Calculations on cubic Ca6AuSiN2 [Fm-3m] (at the lattice parameters of Ca6SiGeN2) with MACE-MPA-0 (machine-learned potential) yield a VRH shear modulus G of 29.61 GPa, an E_Hill of 72.07 GPa, a C11 of 75.53 GPa, a C12 of 25.90 GPa, a C44 of 33.32 GPa and a polycrystalline Poisson's ratio ν (Hill average) of 0.217.
Calculations on monoclinic Ba2HgO3 [C2/c] with MACE-MPA-0 (machine-learned potential) yield a VRH shear modulus G of 20.87 GPa, an E_Hill of 55.42 GPa, a polycrystalline Poisson's ratio ν (Hill average) of 0.328, a polycrystalline longitudinal sound velocity of 3.429 km/s, a S-wave velocity of the polycrystalline material of 1.735 km/s and a Debye temperature from elastic constants of 210.2 K.
Calculations on orthorhombic Mg3GeO4 [Cmmm] with PBE+D3(BJ) yield a VRH shear modulus G of 88.74 GPa and an E_Hill of 219.8 GPa.
Calculations on cubic Co2AlGa [Fm-3m] (at the lattice parameters of Co2MnGa) with PET-OMat-S (machine-learned potential) yield a VRH shear modulus G of 85.79 GPa, an E_Hill of 224.0 GPa, a C11 of 251.0 GPa, a C12 of 162.7 GPa, a C44 of 133.6 GPa and a polycrystalline Poisson's ratio ν (Hill average) of 0.306.